First-principles data

Formula; Space group; System; Method; Result
TiTaNb3; C2/m; -; GGA-PBEsol; K_0 172 GPa
AlPtPd2; C2/m; -; HISS; computed energy band gap 0.00 eV
D019 Ti3Sn; P63/mmc; (10-10) surface, 15.2 Å film; HSE; computed energy band gap 0.00 eV
Pd3In; Fmmm; -; PET-OMAD-S (machine-learned potential); K_0 162 GPa